Relaxed structures from a DFT study of these cases:
- a Si dangling bond (backed by three N) with added O near the interface of Si3N4 on the polar faces of Al0.25Ga0.75N
- a Si dangling bond (backed by three N) near the interface of Si3N4 on the polar faces of Al0.25Ga0.75N

They can include metastable forms and reference structures, such as a clean host or a free molecule. Learned potentials proposed many of the starting structures, and made any amorphous part.

A periodic cell (Al20Ga55H20N146OSi50, charge +1), relaxed in r2SCAN:
292
Lattice="11.4786 0 0 -0.4415 11.4701 0 -0.3003 -0.2072 23.7841" pbc="T T T"
H 7.371 10.297 0.015
N 10.236 1.199 0.496
N 6.184 5.065 0.629
N 0.07 6.634 0.551
N 9.241 4.4 0.702
N 7.038 1.98 0.765
N 3.885 2.709 0.824
N 0.807 3.523 0.848
N 2.159 8.895 0.83
N 10.599 9.687 0.821
N 4.331 11.069 0.776
N 1.673 0.42 0.932
N 3.142 5.797 0.907
N 8.352 7.389 0.918
N 5.288 8.046 0.87
N 7.509 10.427 1.005
Ga 8.779 2.497 1.271
Ga 10.182 7.868 1.349
Al 9.288 10.965 1.335
Ga 6.566 0.273 1.409
Ga 3.395 0.885 1.444
Al 0.451 1.681 1.369
Ga 5.732 3.186 1.378
Ga 11.013 4.876 1.423
Ga 7.9 5.592 1.427
Al 4.81 6.273 1.381
Ga 1.836 7.045 1.365
Al 0.878 10.191 1.409
Ga 2.634 4.096 1.455
Ga 7.02 8.636 1.539
Ga 3.936 9.318 1.491
N 9.26 10.941 3.241
N 0.392 1.757 3.275
N 8.822 2.516 3.258
N 5.699 3.334 3.324
N 11.002 4.847 3.323
N 7.857 5.551 3.344
N 4.865 6.328 3.321
N 10.137 7.847 3.299
N 0.893 10.081 3.318
N 6.556 0.211 3.356
N 3.522 0.958 3.382
N 2.613 4.06 3.395
N 1.771 7.111 3.357
N 6.977 8.618 3.443
N 3.928 9.318 3.411
Ga 1.716 0.446 3.928
Ga 7.025 2.016 3.928
Al 3.081 5.833 3.912
Ga 10.581 9.654 3.938
Ga 10.131 1.244 3.951
Ga 3.937 2.759 3.98
Ga 0.843 3.52 3.973
Ga 9.232 4.292 3.952
Al 6.12 5.067 3.958
Ga 0.004 6.614 3.996
Ga 8.361 7.348 3.973
Al 5.246 8.075 4
Al 2.166 8.857 3.991
Ga 7.482 10.439 3.969
Ga 4.375 11.143 4.029
N 6.127 5.048 5.842
N 3.023 5.85 5.838
N 1.715 0.465 5.894
N 10.119 1.233 5.898
N 7.006 1.963 5.893
N 3.92 2.756 5.92
N 0.799 3.549 5.922
N 9.272 4.306 5.897
N -0.008 6.563 5.942
N 8.356 7.364 5.906
N 5.211 8.13 5.879
N 2.183 8.856 5.891
N 10.558 9.657 5.884
N 7.441 10.461 5.917
N 4.389 11.132 5.978
Al 6.565 0.218 6.528
Ga 8.78 2.505 6.512
Ga 5.69 3.267 6.53
Ga 2.593 4.058 6.52
Al 11.003 4.807 6.522
Ga 7.892 5.563 6.494
Ga 4.795 6.324 6.514
Al 1.743 7.1 6.491
Ga 10.133 7.878 6.532
Ga 6.994 8.647 6.499
Al 3.912 9.367 6.517
Ga 9.23 10.921 6.544
Ga 3.475 0.97 6.56
Ga 0.406 1.743 6.564
Ga 0.853 10.149 6.554
N 6.546 0.222 8.431
N 11.001 4.797 8.417
N 7.835 5.559 8.428
N 1.735 7.103 8.381
N 6.952 8.63 8.442
N 3.929 9.334 8.408
N 3.432 1.01 8.523
N 0.428 1.706 8.534
N 8.766 2.507 8.452
N 5.64 3.29 8.487
N 2.621 4.014 8.481
N 4.835 6.321 8.472
N 10.114 7.917 8.472
N 0.857 10.2 8.527
N 9.222 10.921 8.494
Ga 9.207 4.317 9.026
Al 6.114 5.039 9.045
Ga -0.032 6.61 9.027
Ga 8.322 7.366 9.012
Al 5.228 8.097 9.026
Ga 10.096 1.242 9.111
Ga 6.989 2.004 9.089
Al 3.907 2.766 9.101
Ga 0.85 3.525 9.132
Ga 3.027 5.821 9.089
Ga 2.161 8.863 9.115
Ga 7.437 10.412 9.078
Ga 4.316 11.14 9.056
Al 1.728 0.462 9.172
Ga 10.567 9.698 9.189
N 9.189 4.317 10.95
N 6.124 5.01 10.938
N 8.338 7.39 10.922
N 5.204 8.096 10.914
N 3.9 2.777 11.005
N 2.957 5.85 11.039
N -0.025 6.651 10.95
N 7.431 10.414 11.04
N 4.258 11.057 10.998
N 1.693 0.468 11.107
N 10.069 1.303 11.057
N 7.036 1.986 11.063
N 0.814 3.506 11.133
N 2.171 8.815 11.086
N 10.556 9.763 11.21
Ga 10.959 4.876 11.521
Ga 4.778 6.28 11.546
Ga 6.465 0.168 11.575
Al 8.782 2.584 11.578
Ga 5.671 3.242 11.627
Ga 7.855 5.627 11.572
Ga 10.09 7.91 11.605
Ga 6.975 8.602 11.56
Al 3.92 9.276 11.604
Ga 3.487 0.981 11.698
Al 0.351 1.72 11.657
Al 1.658 7.078 11.679
Ga 2.595 4.069 11.784
Ga 9.127 11.032 11.751
Ga 0.934 10.128 11.869
H 0.226 1.531 13.238
H 3.807 1.162 13.298
N 6.072 -0.017 13.401
N 8.922 2.95 13.389
N 10.766 5.209 13.448
N 4.981 6.117 13.445
N 6.949 8.286 13.45
N 8.046 5.773 13.49
N 9.961 7.827 13.502
N 1.36 7.161 13.555
N 4.021 8.703 13.557
N 5.551 3.153 13.721
N 2.927 4.282 13.669
N 8.997 0.005 13.802
N 1.53 9.852 13.83
H -0.039 4.548 13.863
Si 9.12 4.574 13.929
H 4.232 9.638 13.947
H 6.522 3.394 13.955
Si 8.362 7.415 14.001
Si 5.454 7.626 14.034
Si -0.25 6.846 14.118
Si 4.535 4.666 14.202
H 0.422 2.674 14.279
Si 2.341 8.363 14.313
Si 5.542 1.325 14.396
H 9.295 10.983 14.357
Si 6.929 11.178 14.47
Si 8.794 1.723 14.561
N 0.526 3.401 15.003
N 7.21 1.378 15.124
Si 2.148 3.908 15.131
Si 0.845 10.62 15.124
N 1.484 0.823 15.403
N 10.616 10.679 15.548
N 9.177 4.341 15.602
N 4.61 0.456 15.745
N 3.337 2.762 15.743
N 8.419 7.833 15.716
N 10.04 1.854 15.791
N 5.635 7.651 15.751
N 6.551 10.158 15.764
N 4.7 4.85 15.94
N -0.433 6.771 15.879
Si 10.584 3.469 16.006
N 2.744 8.06 16.006
Si -0.145 0.833 16.15
Si 2.992 1.191 16.151
H 9.005 5.128 16.213
N 1.939 5.236 16.3
Si 6.992 8.571 16.287
Si 4.316 7.953 16.731
Si 5.228 10.847 16.733
Si 4.55 3.356 16.82
Si 9.739 7.552 16.77
N 1.212 10.039 16.771
H 6.404 2.025 16.861
Si 0.478 5.768 17.009
Si 3.451 5.401 17.066
Si -0.444 10.213 17.164
Si 2.452 9.182 17.442
N 4.19 9.591 17.366
N 5.687 2.333 17.527
N 11.068 4.169 17.469
N 2.577 1.385 17.804
H 6.714 5.859 17.809
N 10.222 8.919 17.796
N -0.228 0.352 17.887
N 4.008 6.736 17.95
N 6.829 0.084 17.995
N 9.302 6.394 17.965
N 7.042 8.743 18.003
N 3.602 4.043 18.122
H 2.013 0.661 18.224
H 8.862 2.108 18.387
N 0.508 6.789 18.425
Si 7.852 5.895 18.744
Si 7.341 10.332 18.725
Si 2.723 2.757 18.812
Si 5.85 1.209 18.924
Si 10.128 3.895 18.906
N 9.503 2.192 19.187
N 8.44 4.364 19.23
Si 10.493 6.501 19.22
N 2.056 8.865 19.181
Si 10.337 0.644 19.356
N 8.942 10.653 19.404
Si 10.075 9.282 19.508
Si 6.467 8.11 19.572
Si 4.08 6.438 19.684
N 4.948 -0.104 19.776
N 1.354 3.062 19.847
Si 1.466 7.331 19.792
N 3.916 2.293 19.943
N 10.949 4.985 19.938
N 6.43 2.402 20.114
N 2.433 5.94 20.102
N 7.459 6.85 20.13
N 4.829 7.997 20.09
N 9.864 7.759 20.183
N 6.629 9.743 20.172
N 5.16 5.159 20.34
N 2.145 0.337 20.352
Si 7.767 3.342 20.387
N -0.049 9.898 20.441
Si 1.703 10.076 20.437
Si 1.136 4.694 20.482
Si 3.787 0.733 20.642
Si 5.004 3.39 20.568
Si 4.76 9.734 20.647
Si 1.149 1.613 20.917
N 11.005 0.936 21.028
H -0.413 10.683 20.993
Si 8.661 7.361 21.337
N 0.651 7.417 21.448
H 0.098 8.273 21.442
N 3.115 9.854 21.529
O 5.495 5.748 21.699
Si 7.249 10.085 21.768
N 8.386 0.289 22.05
N 7.55 3.973 22.004
N 0.793 4.855 22.194
N 9.543 6.013 22.235
N 8.192 8.74 22.189
N 5.521 10.133 22.25
N 4.057 0.873 22.322
N 4.699 3.423 22.26
Si 9.853 1.232 22.435
N 1.732 2.311 22.391
N 10.205 3.017 22.396
H 7.625 0.777 22.544
Si -0.161 6.258 22.526
Si 9.077 4.365 22.732
Si 5.926 4.503 22.72
Si 4.037 10.78 22.812
Si 3.484 2.352 22.895
Si 0.452 3.362 22.915
H 5.024 7.927 23.634
H 1.931 8.669 23.592
H 10.24 9.455 23.582
H 7.996 7.359 23.694

A periodic cell (Al20Ga55H20N146OSi50, net moment 1 μB), relaxed in r2SCAN:
292
Lattice="11.4786 0 0 -0.4415 11.4701 0 -0.3003 -0.2072 23.7841" pbc="T T T"
H 7.264 10.309 0.014
N 10.192 1.201 0.473
N 0.03 6.631 0.54
N 9.169 4.408 0.683
N 6.986 1.977 0.778
N 3.824 2.706 0.84
N 0.743 3.519 0.84
N 6.084 5.035 0.754
N 2.116 8.894 0.834
N 10.556 9.68 0.814
N 4.299 11.073 0.775
N 1.63 0.414 0.941
N 8.296 7.37 0.913
N 5.236 8.038 0.901
N 3.084 5.797 0.96
N 7.461 10.42 0.998
Ga 8.735 2.497 1.241
Ga 10.128 7.858 1.326
Al 9.242 10.966 1.306
Ga 6.53 0.274 1.419
Ga 3.354 0.884 1.439
Al 0.399 1.676 1.353
Ga 5.684 3.192 1.384
Ga 10.946 4.872 1.401
Ga 7.824 5.573 1.438
Al 4.754 6.27 1.43
Ga 1.78 7.047 1.374
Al 0.833 10.185 1.406
Ga 2.571 4.089 1.461
Ga 6.972 8.627 1.529
Ga 3.899 9.318 1.481
N 8.785 2.513 3.249
N 9.221 10.936 3.226
N 0.352 1.752 3.269
N 5.657 3.32 3.347
N 10.959 4.844 3.312
N 10.095 7.841 3.287
N 0.855 10.074 3.318
N 6.522 0.204 3.367
N 3.485 0.949 3.384
N 2.569 4.05 3.408
N 7.818 5.545 3.363
N 4.818 6.324 3.364
N 1.727 7.111 3.371
N 6.941 8.611 3.442
N 3.891 9.316 3.411
Ga 1.678 0.442 3.917
Ga 10.091 1.239 3.938
Ga 6.991 2.012 3.925
Ga 9.195 4.285 3.947
Al 3.037 5.826 3.915
Ga 10.541 9.647 3.924
Ga 3.9 2.75 3.983
Ga 0.798 3.514 3.966
Al 6.08 5.055 3.967
Ga -0.04 6.609 3.989
Ga 8.324 7.341 3.969
Al 5.21 8.073 4.004
Al 2.132 8.854 3.991
Ga 7.449 10.43 3.961
Ga 4.339 11.137 4.028
N 2.994 5.842 5.845
N 1.689 0.459 5.891
N 10.093 1.226 5.891
N 6.983 1.956 5.898
N 3.892 2.748 5.927
N 0.77 3.542 5.921
N 9.248 4.299 5.899
N 6.102 5.041 5.854
N -0.036 6.557 5.941
N 8.331 7.358 5.907
N 5.187 8.127 5.887
N 2.16 8.851 5.894
N 10.532 9.65 5.877
N 7.418 10.454 5.916
N 4.365 11.126 5.981
Al 6.543 0.211 6.526
Ga 8.757 2.498 6.509
Ga 5.665 3.258 6.531
Ga 2.566 4.05 6.519
Al 10.978 4.8 6.52
Ga 7.868 5.556 6.492
Ga 4.769 6.318 6.512
Al 1.718 7.093 6.488
Ga 10.108 7.872 6.528
Ga 6.972 8.641 6.498
Al 3.889 9.363 6.52
Ga 0.828 10.143 6.546
Ga 9.207 10.914 6.538
Ga 3.45 0.962 6.56
Ga 0.381 1.736 6.556
N 6.534 0.215 8.432
N 10.989 4.79 8.417
N 7.824 5.553 8.43
N 1.724 7.095 8.379
N 6.942 8.624 8.444
N 3.919 9.328 8.411
N 3.42 1.001 8.525
N 0.415 1.699 8.529
N 8.755 2.501 8.452
N 5.628 3.283 8.491
N 2.609 4.006 8.483
N 4.824 6.314 8.474
N 10.104 7.91 8.471
N 0.844 10.19 8.521
N 9.21 10.914 8.491
Ga 9.197 4.311 9.026
Al 6.104 5.032 9.048
Ga -0.041 6.602 9.024
Ga 8.312 7.359 9.012
Al 5.219 8.089 9.027
Ga 10.085 1.235 9.107
Ga 6.978 1.997 9.089
Al 3.896 2.756 9.102
Ga 0.84 3.516 9.131
Ga 3.019 5.813 9.089
Ga 2.152 8.856 9.11
Ga 7.425 10.407 9.079
Ga 4.306 11.133 9.062
Al 1.716 0.453 9.168
Ga 10.557 9.692 9.186
N 9.193 4.313 10.95
N 6.127 5.002 10.943
N -0.018 6.643 10.948
N 8.342 7.381 10.922
N 5.209 8.088 10.915
N 3.9 2.766 11.005
N 2.964 5.841 11.039
N 7.43 10.411 11.043
N 4.261 11.049 11.005
N 1.686 0.454 11.096
N 10.068 1.296 11.053
N 7.037 1.982 11.062
N 0.818 3.496 11.133
N 2.178 8.805 11.08
N 10.557 9.754 11.207
Ga 10.965 4.867 11.523
Ga 6.464 0.167 11.584
Al 8.785 2.579 11.576
Ga 5.668 3.231 11.628
Ga 7.859 5.62 11.58
Ga 4.782 6.274 11.556
Ga 10.097 7.9 11.6
Ga 6.982 8.596 11.561
Al 3.926 9.268 11.606
Ga 3.475 0.969 11.71
Al 0.351 1.709 11.655
Al 1.669 7.071 11.676
Ga 2.603 4.059 11.788
Ga 9.13 11.025 11.752
Ga 0.942 10.116 11.867
H 0.228 1.52 13.234
H 3.728 1.129 13.29
N 6.095 0.012 13.416
N 8.942 2.947 13.384
N 6.978 8.284 13.45
N 10.792 5.202 13.451
N 8.073 5.771 13.496
N 5.007 6.114 13.455
N 9.992 7.818 13.495
N 1.394 7.149 13.551
N 4.056 8.695 13.559
N 5.574 3.147 13.73
N 2.952 4.281 13.668
N 9.024 -0.001 13.8
N 1.575 9.831 13.816
H 6.548 3.397 13.943
H -0.016 4.537 13.868
Si 9.146 4.567 13.933
Si 8.394 7.416 14.004
Si 5.487 7.623 14.045
H 4.257 9.63 13.952
Si -0.215 6.841 14.116
Si 4.557 4.664 14.215
H 0.453 2.666 14.297
Si 2.382 8.342 14.32
Si 5.607 1.346 14.44
H 9.324 10.973 14.351
Si 6.958 11.185 14.478
Si 8.841 1.723 14.562
N 0.556 3.4 15.012
N 7.262 1.386 15.141
Si 2.176 3.91 15.135
Si 0.897 10.609 15.106
N 1.53 0.813 15.376
N 10.671 10.656 15.527
N 9.2 4.323 15.602
N 3.369 2.754 15.73
N 8.464 7.858 15.711
N 4.657 0.473 15.765
N 10.096 1.842 15.767
N 5.685 7.658 15.758
N 6.584 10.178 15.778
N -0.382 6.789 15.87
Si 10.615 3.464 16.027
N 4.717 4.847 15.95
N 2.804 8.037 16.013
Si -0.098 0.814 16.134
Si 3.024 1.186 16.145
H 9.04 5.118 16.207
N 1.963 5.244 16.288
Si 7.035 8.592 16.29
Si 9.803 7.583 16.749
N 1.281 10.025 16.745
Si 4.561 3.353 16.836
Si 4.371 7.933 16.758
Si 5.266 10.865 16.767
H 6.437 2.057 16.91
Si 0.5 5.756 17.014
Si 3.465 5.405 17.078
Si -0.371 10.201 17.148
Si 2.503 9.167 17.45
N 4.236 9.586 17.375
N 11.072 4.212 17.47
N 5.716 2.368 17.567
H 6.797 6.016 17.7
N 2.595 1.366 17.793
N 10.294 8.919 17.79
N -0.144 0.32 17.858
N 9.387 6.431 17.939
N 6.854 0.123 18.019
N 4.066 6.713 17.977
N 7.087 8.778 18
N 3.552 4.013 18.09
H 2.032 0.634 18.2
H 8.786 2.136 18.427
N 0.589 6.754 18.446
Si 7.918 5.993 18.654
Si 7.376 10.368 18.729
Si 2.685 2.74 18.804
Si 10.071 3.887 18.909
Si 5.909 1.269 18.989
N 9.641 2.207 18.975
N 8.363 4.431 19.206
Si 10.552 6.512 19.227
N 2.091 8.856 19.185
Si 10.364 0.687 19.275
N 8.98 10.678 19.355
Si 10.102 9.297 19.496
Si 6.497 8.146 19.563
Si 4.242 6.354 19.737
N 4.977 -0.056 19.8
N 1.309 3.044 19.825
Si 1.577 7.284 19.798
N 10.928 4.98 19.936
N 3.814 2.292 19.989
N 5.4 4.929 20.073
N 2.546 5.885 20.134
N 7.484 6.875 20.09
N 4.876 7.994 20.079
N 6.389 2.49 20.201
N 9.886 7.771 20.169
N 6.648 9.772 20.169
Si 7.169 4.005 20.329
N 2.13 0.324 20.356
Si 1.708 10.069 20.432
Si 1.123 4.667 20.479
N -0.037 9.891 20.453
Si 4.892 3.343 20.647
Si 3.766 0.726 20.656
Si 4.786 9.749 20.651
Si 1.123 1.604 20.907
N 10.983 0.947 20.991
H -0.398 10.702 20.971
Si 8.676 7.381 21.324
N 0.686 7.379 21.421
H 0.14 8.24 21.384
N 3.135 9.89 21.516
Si 7.261 10.106 21.769
N 8.363 0.298 22.013
N 7.349 4.286 22.043
N 0.768 4.836 22.19
N 9.533 6.032 22.216
O 5.334 6.22 22.233
N 8.219 8.768 22.17
N 4.053 0.926 22.334
N 4.522 3.598 22.289
N 5.53 10.164 22.253
H 7.568 0.826 22.396
Si 9.804 1.263 22.375
N 1.66 2.297 22.396
N 10.108 3.041 22.379
Si -0.176 6.246 22.506
Si 8.954 4.404 22.696
Si 5.73 4.775 22.784
Si 4.045 10.819 22.811
Si 3.413 2.396 22.907
Si 0.367 3.354 22.901
H 1.889 8.66 23.596
H 10.197 9.448 23.574
H 7.925 7.306 23.686
H 4.975 7.804 23.658

A periodic cell (Al20Ga55H20N146OSi50, charge +2, net moment 1 μB), relaxed in r2SCAN:
292
Lattice="11.4786 0 0 -0.4415 11.4701 0 -0.3003 -0.2072 23.7841" pbc="T T T"
H 7.367 10.289 0.017
N 10.234 1.2 0.494
N 6.177 5.067 0.637
N 0.069 6.635 0.554
N 9.238 4.402 0.706
N 7.034 1.981 0.764
N 3.881 2.709 0.828
N 0.804 3.523 0.849
N 2.157 8.895 0.833
N 10.597 9.687 0.823
N 4.328 11.071 0.778
N 1.671 0.421 0.932
N 3.138 5.797 0.915
N 8.349 7.388 0.922
N 5.285 8.047 0.874
N 7.506 10.427 1.006
Ga 8.776 2.497 1.273
Al 9.286 10.964 1.335
Ga 6.565 0.273 1.411
Ga 3.391 0.884 1.45
Al 0.448 1.681 1.37
Ga 5.729 3.184 1.385
Ga 11.011 4.876 1.427
Ga 7.896 5.593 1.433
Al 4.807 6.275 1.389
Ga 1.833 7.048 1.371
Ga 10.179 7.87 1.352
Al 0.875 10.191 1.411
Ga 2.63 4.094 1.46
Ga 7.017 8.636 1.544
Ga 3.934 9.32 1.494
N 9.257 10.94 3.242
N 0.389 1.756 3.277
N 8.819 2.515 3.259
N 5.696 3.332 3.329
N 10.999 4.845 3.327
N 7.854 5.549 3.349
N 4.86 6.326 3.327
N 10.135 7.845 3.301
N 0.891 10.079 3.32
N 6.554 0.21 3.358
N 3.52 0.957 3.386
N 2.611 4.058 3.4
N 1.769 7.109 3.362
N 6.974 8.616 3.447
N 3.926 9.317 3.414
Ga 1.713 0.444 3.928
Ga 7.023 2.014 3.929
Al 3.078 5.831 3.917
Ga 10.578 9.652 3.937
Ga 10.129 1.242 3.95
Ga 3.935 2.757 3.983
Ga 0.839 3.517 3.974
Ga 9.23 4.29 3.953
Al 6.117 5.064 3.961
Ga 0.001 6.612 3.998
Ga 8.359 7.347 3.974
Al 5.244 8.074 4.002
Al 2.164 8.855 3.992
Ga 7.48 10.437 3.969
Ga 4.373 11.141 4.029
N 6.125 5.045 5.848
N 3.021 5.846 5.844
N 1.713 0.461 5.897
N 10.117 1.23 5.899
N 7.004 1.96 5.896
N 3.918 2.753 5.925
N 0.797 3.545 5.926
N 9.27 4.302 5.9
N -0.009 6.56 5.946
N 8.354 7.36 5.909
N 5.209 8.125 5.884
N 2.181 8.851 5.895
N 10.556 9.653 5.886
N 7.44 10.457 5.919
N 4.387 11.128 5.981
Al 6.564 0.213 6.526
Ga 8.779 2.5 6.509
Ga 5.689 3.262 6.529
Ga 2.591 4.053 6.519
Al 11 4.803 6.52
Ga 7.89 5.559 6.492
Ga 4.793 6.32 6.514
Al 1.741 7.096 6.491
Ga 10.131 7.875 6.529
Ga 6.992 8.643 6.496
Al 3.91 9.363 6.516
Ga 9.229 10.917 6.54
Ga 3.473 0.965 6.557
Ga 0.404 1.738 6.561
Ga 0.851 10.145 6.55
N 6.545 0.215 8.432
N 10.998 4.792 8.42
N 7.833 5.554 8.431
N 1.735 7.095 8.386
N 6.951 8.624 8.443
N 3.928 9.328 8.41
N 3.431 1.003 8.527
N 0.427 1.701 8.536
N 8.766 2.501 8.454
N 5.64 3.284 8.492
N 2.62 4.007 8.488
N 4.833 6.315 8.479
N 10.113 7.911 8.473
N 0.856 10.193 8.528
N 9.222 10.916 8.494
Ga 9.204 4.311 9.021
Al 6.114 5.034 9.041
Ga -0.035 6.605 9.022
Ga 8.321 7.361 9.007
Al 5.228 8.092 9.021
Ga 4.316 11.133 9.05
Ga 10.095 1.236 9.107
Ga 6.99 1.996 9.081
Al 3.907 2.756 9.091
Ga 0.845 3.518 9.121
Ga 3.026 5.815 9.082
Ga 2.159 8.858 9.108
Ga 7.437 10.405 9.07
Al 1.726 0.455 9.168
Ga 10.566 9.692 9.181
N 9.188 4.31 10.949
N 6.124 5.005 10.942
N 8.337 7.383 10.921
N 5.202 8.087 10.915
N 3.903 2.765 11.009
N -0.026 6.645 10.951
N 7.433 10.407 11.036
N 4.259 11.047 10.997
N 1.692 0.46 11.11
N 10.071 1.298 11.059
N 7.037 1.977 11.062
N 0.815 3.501 11.136
N 2.96 5.838 11.054
N 2.17 8.804 11.086
N 10.555 9.755 11.208
Ga 10.954 4.871 11.514
Ga 4.784 6.276 11.536
Ga 6.468 0.158 11.566
Al 8.783 2.577 11.574
Ga 5.679 3.234 11.607
Ga 7.86 5.623 11.565
Ga 10.087 7.905 11.598
Ga 6.977 8.598 11.552
Al 3.918 9.269 11.596
Ga 3.487 0.961 11.694
Al 0.349 1.712 11.656
Ga 2.6 4.048 11.732
Al 1.654 7.072 11.673
Ga 9.13 11.024 11.741
Ga 0.929 10.118 11.857
H 0.232 1.556 13.243
H 3.811 1.159 13.292
N 6.085 -0.026 13.396
N 8.912 2.947 13.389
N 10.752 5.206 13.444
N 6.945 8.281 13.446
N 8.03 5.769 13.492
N 4.966 6.116 13.453
N 9.958 7.818 13.498
N 1.371 7.126 13.563
N 4.017 8.695 13.558
N 5.569 3.148 13.736
N 2.969 4.272 13.703
N 9.008 -0.001 13.799
N 1.518 9.824 13.827
H 6.552 3.372 13.937
H -0.058 4.541 13.854
Si 9.109 4.569 13.929
H 4.223 9.633 13.943
Si 8.359 7.412 14.003
Si 5.45 7.641 14.039
Si -0.259 6.836 14.119
Si 4.614 4.661 14.237
H 0.436 2.69 14.277
Si 2.342 8.349 14.318
Si 5.575 1.313 14.39
H 9.308 10.977 14.352
Si 6.944 11.165 14.465
Si 8.806 1.715 14.555
N 0.523 3.422 15.002
N 7.224 1.367 15.124
Si 0.844 10.609 15.118
Si 2.116 3.952 15.184
N 1.493 0.818 15.384
N 10.619 10.679 15.543
N 9.168 4.342 15.604
N 4.616 0.483 15.731
N 3.313 2.8 15.729
N 8.418 7.834 15.715
N 10.053 1.858 15.783
N 5.636 7.652 15.753
N 6.551 10.157 15.763
N -0.435 6.773 15.879
Si 10.576 3.477 16.011
N 4.729 4.856 15.96
N 2.75 8.054 16.01
Si -0.141 0.83 16.145
Si 2.999 1.194 16.119
H 8.995 5.131 16.213
N 1.946 5.269 16.313
Si 6.994 8.572 16.294
Si 4.322 7.965 16.736
Si 5.236 10.86 16.734
Si 4.567 3.369 16.835
Si 9.737 7.556 16.774
N 1.215 10.037 16.762
H 6.413 2.031 16.866
Si 0.466 5.783 17.023
Si 3.464 5.42 17.083
Si -0.44 10.211 17.161
Si 2.451 9.187 17.447
N 4.186 9.607 17.352
N 5.686 2.332 17.525
N 11.074 4.18 17.467
N 2.582 1.412 17.772
H 6.72 5.858 17.813
N 10.222 8.922 17.793
N -0.207 0.352 17.88
N 6.825 0.092 17.994
N 9.304 6.397 17.969
N 4.024 6.748 17.959
N 7.04 8.749 18.006
H 1.941 0.717 18.138
N 3.595 4.044 18.108
H 8.877 2.114 18.372
N 0.507 6.8 18.43
Si 7.343 10.341 18.727
Si 2.725 2.759 18.817
Si 7.855 5.899 18.75
Si 5.847 1.213 18.937
Si 10.134 3.895 18.911
N 9.531 2.195 19.16
N 8.446 4.367 19.238
Si 10.492 6.507 19.229
N 2.059 8.87 19.178
Si 10.348 0.651 19.349
N 8.947 10.664 19.39
Si 10.074 9.288 19.507
Si 6.472 8.118 19.58
Si 4.086 6.451 19.699
N 4.951 -0.102 19.776
N 1.363 3.068 19.847
Si 1.467 7.339 19.799
N 3.936 2.289 19.922
N 10.957 4.988 19.937
N 6.435 2.411 20.116
N 2.438 5.947 20.098
N 7.46 6.854 20.133
N 4.832 8.007 20.096
N 9.862 7.768 20.185
N 6.634 9.752 20.174
N 2.147 0.35 20.331
N 5.162 5.163 20.344
Si 7.753 3.37 20.402
N -0.047 9.906 20.433
Si 1.704 10.087 20.431
Si 1.14 4.7 20.488
Si 3.787 0.732 20.642
Si 5.006 3.391 20.577
Si 4.762 9.741 20.652
Si 1.149 1.616 20.918
N 11.008 0.941 21.023
H -0.412 10.687 20.991
Si 8.662 7.368 21.344
N 0.652 7.421 21.448
H 0.1 8.278 21.443
N 3.112 9.866 21.523
O 5.483 5.753 21.702
Si 7.249 10.095 21.773
N 8.384 0.297 22.046
N 7.54 3.992 22.014
N 0.796 4.859 22.197
N 9.545 6.017 22.234
N 8.192 8.748 22.19
N 5.519 10.142 22.25
N 4.054 0.88 22.319
N 4.69 3.428 22.262
Si 9.851 1.237 22.436
N 1.729 2.314 22.39
N 10.2 3.024 22.393
H 7.624 0.784 22.544
Si -0.16 6.262 22.532
Si 9.074 4.373 22.739
Si 5.915 4.511 22.731
Si 4.034 10.787 22.816
Si 3.478 2.353 22.902
Si 0.448 3.365 22.917
H 5.021 7.925 23.638
H 1.929 8.669 23.595
H 10.237 9.455 23.583
H 7.991 7.355 23.697
